{"compound": "cubic TaN(100) on a hexagonal CdS(11-20) substrate", "method": "r2SCAN+rVV10 with HSE06 band edges", "remark": "this method failed a lab check: a barrier's change between two metals on one substrate", "electron barrier [eV]": 0.0843, "hole barrier [eV]": 2.11}
{"compound": "In0.125Al0.125Ga0.75As/In0.0625Ga0.9375As on GaAs(001)", "method": "HSE06 + SOC", "electron barrier from the first layer into the second [eV]": -0.0478, "hole barrier from the first layer into the second [eV]": -0.0408, "calculated first layer's gap [eV]": 1.28, "calculated second layer's gap [eV]": 1.19}
{"compound": "Pm-3m MgAu(110) on Fddd TiSi2(111)", "method": "r2SCAN+rVV10", "work of separation [J/m²]": 1.62, "shortest distance across [Å]": 2.40, "contact potential [eV]": -0.433}
{"compound": "fcc Pt(111) on orthorhombic PbBr2(001)", "method": "r2SCAN+rVV10", "remark": "this method failed a lab check: work of separation", "work of separation [J/m²]": 0.852}